DFT results

Calculations on an Ag dopant on a Sn site (Ag_Sn) in alpha-stannous oxide (P4/nmm) with HSE06 hybrid DFT (remark: this method missed its lab check) yield a maximum stable charge state of 0.00 e and a lowest stable charge state q of -1 e.

With optB88-vdW//rev-vdW-DF2, we obtain for Al–Me-amd bond scission in Al(Me-amd)(CH3)* to Al(CH3)* + Me-amd* on the Al/Ir-terminated IrAl(110) slab (Me-amd: N,N'-dimethylacetamidinate) (remark: this method puts whole depositions too far uphill) a ΔE_r (each adsorbed species calculated separately) of 0.18 eV.

With r²SCAN+rVV10//rev-vdW-DF2, we obtain for scission of CH3OH* into CH2OH* and H* on the (100) face of the δ phase of Ni2Si terminated by Ni (axes b < a < c) (remark: the same calculation in rev-vdW-DF2 missed its lab check) an activation barrier relative to the adsorbed reactant of 0.93 eV and an E_TS relative to the gas-phase reactant of -0.07 eV.

Calculations on bis(2,4-dimethylpentadienyl)ruthenium adsorbed on a full inhibitor layer of (dimethylamino)trimethylsilane (bound by SiMe3(NMe2) + H* → SiC3H9* + C2H7N; 0.7 per nm²) on methyl-functionalized amorphous SiO2 (model of SiOCH) with 2.8 Si-CH3/nm² and 1.4 OH/nm² (A = 1.45 nm² per cell) with transition-state theory on r²SCAN+rVV10 (remark: not checked against measurements; one patch of a glass that a learned potential made; the slab may have a lower form; with estimated vibrations) yield a common logarithm of k_des in s⁻¹ for the molecularly adsorbed species leaving intact at 150 °C of 12.4.